DFT results

Within AM05, MgZn4Te2Se3 (P1) (remark: doubtful: it includes the strain energy of another functional's geometry) is found to have a formation energy of -0.64 eV/atom. the cadmium mercury telluride Cd3Hg2Te5 (Imm2) was studied in PET-OMat-S+D3(BJ) (machine-learned potential), where its bulk modulus equals 39 GPa. BiLaO2Se (I4mm) (using the LaBiO2Te cell parameters) was studied in SCAN+rVV10, where its calculated band gap equals 1.23 eV. the titanium nickel silicide TiNi2Si (P6_3/mmc) was studied in PBEsol, where its bulk modulus equals 201 GPa. the Zr-Al compound Zr2Al (P6_3/mmc) (using the Ti2Al cell parameters) was studied in LAK, where its calculated band gap equals 0.00 eV. In the lab, unstrained Zr2Al (phase not stated) shows a band gap of 0 eV (metallic, no gap). Within HSE06, the strontium chromium oxide SrCrO4 (I4_1/amd) (remark: doubtful: it includes the strain energy of another functional's geometry) is found to have a formation energy of -2.21 eV/atom. In the lab, SrCrO4 (monoclinic, P21/c) shows a formation enthalpy of -1435 kJ/mol. Within LDA, LaZn3In (I4mm) is found to have a formation energy of -0.37 eV/atom. TiSe (P63/mmc) (-0.5% uniaxial strain along [0001]) was studied in LDA, where its density of states within about 0.2 eV of the Fermi level equals 0.610 states/eV per atom, its mean Fermi velocity equals 2.412 10⁵ m/s, its energy relative to the unstrained cell equals 0.523 meV/atom and its uniaxial stress, positive in tension equals -0.995 GPa. ZrTiTe4 (P2/m) was studied in rVV10, where its lowest optical phonon at the zone centre (negative if imaginary) equals 64.90 cm⁻¹. Within PBEsol, the rubidium indium iodide RbIn4I5 (I4/m) (biaxially strained by +1.5% in the (001) plane) (remark: without LO-TO splitting) is found to have a highest zone-center phonon frequency of 114 cm-1. the calcium cadmium mercury fluoride CaCdHgF6 (Imm2) was studied in HSE06, where its calculated band gap equals 4.58 eV. Within HSE06, ZnHfN2 (I-42d) is found to have a calculated band gap of 3.24 eV. Y2CN2O2 (P6_3/mmc) (uniaxial strain ε = +1.5% along [0001]) was studied in HSE06, where its calculated smallest direct gap equals 5.172 eV. the scandium gallium aluminum nitride Sc3GaAlN5 (R3m) was studied in r2SCAN, where its density equals 3.851 g/cm³, its mean distance to the nearest neighbour equals 2.001 Å, its lattice constant a equals 3.311 Å, its lattice constant c equals 41.10 Å and its mean distance from the Sc site to its 4 nearest neighbours equals 2.075 Å. Within HSE06, the barium gold phosphide BaAu2P4 (Fddd) (under biaxial strain of +2% in the (010) plane, other dimensions fixed) is found to have a calculated band gap of 0.63 eV. Within HSE12, the copper silver oxide CuAg2O (C2/m) (remark: doubtful) is found to have a calculated band gap of 0.24 eV.